formula & symmetry & method & shear modulus [GPa] & modulus of elasticity [GPa] & measured \\
\hline
ferroelectric lithium tantalate & - & r2SCAN & 93 & 226 & shear modulus 92.02 GPa (trigonal, 298 K, Hill average of measured adiabatic single-crystal elastic constants), Young's modulus 200 GPa (approximate value) \\
CoCu$_2$SiO$_5$ & C2/m & r2SCAN+U & 42 & 112 & - \\
AlMnBiO$_5$ & Pbam & r2SCAN+U & 92 & 236 & - \\
BeCa$_2$N$_2$ & C2/m & r2SCAN & 36 & 93 & - \\
Mn$_2$PrO$_5$ & Pbam & r2SCAN+U & 81 & 209 & - \\
monoclinic bismuth manganite & C2/c & r2SCAN+U & 58 & 148 & - \\
NiPdSi2 & Pmc21 & r2SCAN & 77 & 202 & - \\
Co$_{12}$Na$_2$Si$_7$ & P-6 & r2SCAN & 75 & 194 & - \\
Sn$_5$Ga$_2$La$_4$ & C2/m & r2SCAN & 23 & 59 & - \\
Zn$_2$MgP$_2$ & P-3m1 & r2SCAN+rVV10 & 45 & 115 & - \\
InSiSb & Imm2 & r2SCAN+rVV10 & 30 & 77 & - \\
BiSnHo & Cmcm & r2SCAN+rVV10 & 36 & 90 & - \\
AuMgLi$_4$ & P6/mmm & r2SCAN & 10 & 28 & - \\
TiOS & P2$_1$3 & r2SCAN & 65 & 170 & - \\
InSbP$_4$O$_{14}$ & Pna2$_1$ & r2SCAN & 51 & 120 & - \\
ordered Hf$_{0.5}$Zr$_{0.5}$N & P6$_3$/mmc & r2SCAN & 189 & 457 & - \\
Sc3ZrO & Cm & r2SCAN & 49 & 124 & - \\
Sc$_2$TeI$_2$ & R-3m & r2SCAN+D4 & 11 & 29 & - \\
Hf$_4$O & Cmce & r2SCAN & 84 & 212 & - \\
Mn$_5$SiB$_2$ & I4/mcm & r2SCAN & 135 & 317 & - \\
NdBi2O4Cl & P4/mmm & r2SCAN+rVV10 & 39 & 100 & - \\
Bi$_2$Pd$_3$Sr & C2/m & r2SCAN+rVV10 & 21 & 59 & - \\
AlMn$_3$V$_2$ & P-3m1 & r2SCAN & 85 & 197 & - \\
Cu$_5$GeP & P4/mmm & r2SCAN & 51 & 137 & - \\
FeMgGeO$_4$ & Pnma & r2SCAN+U & 43 & 116 & - \\
NbAl$_{11}$La$_6$O$_{28}$ & C2 & r2SCAN & 54 & 144 & - \\
Ga$_5$CoHf & P4/mmm & r2SCAN & 61 & 157 & - \\
Mg$_3$Se$_2$S & P-3m1 & r2SCAN+rVV10 & 51 & 124 & - \\
CsTe$_2$O$_6$ & R-3m & r2SCAN & 74 & 184 & - \\
K2MoO4 & C2/m & r2SCAN & 11 & 29 & - \\
InLuO$_3$ & P6$_3$cm & r2SCAN & 65 & 173 & - \\
SnPt$_2$Li$_2$ & P-1 & r2SCAN+rVV10 & 41 & 109 & - \\